Simulation summary

Rh_2/H:Ge(100)-(2×1), each dimer atom singly H-capped, lowest-energy configuration found, surface reaction allowed
functional: r2SCAN+rVV10
remark: an atom lies within the surface; the lowest form lies wholly beneath the top layer; it reacts with the surface, and a lower structure may well be missing
distance to the nearest surface Ge atom: 2.40 Å
net Bader charge of the cluster: -0.90 e
cluster–substrate binding energy excluding the relaxation of the detached cluster (positive = bound): 8.30 eV